Simulation summary

Q: What does DFT-r2SCAN give for H_{i} in cubic Y2O3 (Ia-3) (charge -1, atom: Y with 6 O at 2.24 to 2.39 Å and 1 H at 2.31 Å, 2.3 Å from the defect)?
A: The Bader charge of Y (ground state) is 2.19 e and the change in the Bader charge of Y (from the perfect crystal) is -0.01 e.

Task: estimate the r²SCAN on r²SCAN+rVV10 geometries result for a Y atom (bonded to 15 C) of gaseous tris(cyclopentadienyl)yttrium (YCp3) (isolated molecule).
Answer: Bader charge of Y (ground state) 1.94 e and Bader charge of Y (with the core hole, counting its charge) 1.99 e

Q: What does DFT-r2SCAN give for an extra Y atom in amorphous Ta4N5 (relaxed from the largest voids, mean over sites) (remark: a learned potential made the glass)?
A: The Bader charge of Y (at the easiest hop's saddle) is 1.93 e, the Bader volume of Y (at the easiest hop's saddle) is 13.3 Å³, the magnetic moment of Y (at the easiest hop's saddle) is 0.0 μB and the distance from Y to its nearest atom (at the easiest hop's saddle) is 2.20 Å.

Task: estimate the r²SCAN+rVV10 result for a single Y adatom on free-standing monolayer h-BN containing a B monovacancy with its 3 edge atoms substituted by O (where it lands).
Answer: Bader charge of Y 0.63 e, Hirshfeld moment of Y 0.45 μB, net spin moment 1 μB, shortest Y-O distance 2.36 Å and shortest Y-B distance 2.69 Å